Simulation summary

## BaLaBi₂S₆ (P2₁/c, monoclinic)
r2SCAN+rVV10 results
occupied Bi 6s band centre relative to the VBM: -10.54 eV
Bi 6p PDOS per atom integrated over occupied states: 2.2
S 3p PDOS per atom integrated over occupied states: 4.8
occupied S 3p band centre relative to the VBM: -2.75 eV

## BaSnS₂ (P2₁/c, monoclinic)
r2SCAN+rVV10 results
occupied S 3p band centre relative to the VBM: -2.17 eV

## Cs₂CdNp₂S₆ (C2/m, monoclinic)
r2SCAN+rVV10 results
occupied Np 5f band centre relative to the VBM: -0.71 eV
S 3p PDOS per atom integrated over occupied states: 4.7
occupied S 3p band centre relative to the VBM: -1.95 eV

## Rb₂TlBi (P2₁/m, monoclinic)
r2SCAN+rVV10 results
occupied Bi 6s band centre relative to the VBM: -9.79 eV
Bi 6p PDOS per atom integrated over occupied states: 4.0
occupied Bi 6p band centre relative to the VBM: -0.95 eV

## BaIn₂Se₄ (Cccm, orthorhombic)
r2SCAN+rVV10 results
occupied Se 4p band centre relative to the VBM: -1.53 eV

## CsPr2Ag3Te5 (Cmcm)
r2SCAN+rVV10 results
occupied Te 5s band centre relative to the VBM: -10.93 eV
Te 5p PDOS per atom integrated over occupied states: 4.7
occupied Te 5p band centre relative to the VBM: -2.30 eV

## Cs₂HgPuBr₆ (Pmmn, orthorhombic)
r2SCAN+U results
occupied Pu 5f band centre relative to the VBM: -2.23 eV
Br 4p PDOS per atom integrated over occupied states: 5.4
occupied Br 4p band centre relative to the VBM: -1.92 eV

## SnSeS (Pmn21)
r2SCAN+rVV10 results
occupied S 3p band centre relative to the VBM: -2.26 eV

## Tl6AtBr5 (C2/m)
r2SCAN+rVV10 results
occupied Br 4p band centre relative to the VBM: -2.14 eV

## KAg₂YCl₆ (R3, rhombohedral)
r2SCAN+rVV10 results
occupied Cl 3p band centre relative to the VBM: -2.89 eV

## Tl₂AgCuI₄ (I4̄2m, tetragonal)
r2SCAN+rVV10 results
occupied Cu 3d band centre relative to the VBM: -0.83 eV
I 5p PDOS per atom integrated over occupied states: 5.3
occupied I 5p band centre relative to the VBM: -2.57 eV

## Rb₂BaNpTe₄ (P2/m, monoclinic)
r2SCAN+rVV10 results
occupied Np 5f band centre relative to the VBM: -1.10 eV
Te 5s PDOS per atom integrated over occupied states: 1.8
occupied Te 5s band centre relative to the VBM: -9.71 eV
Te 5p PDOS per atom integrated over occupied states: 4.9
occupied Te 5p band centre relative to the VBM: -1.30 eV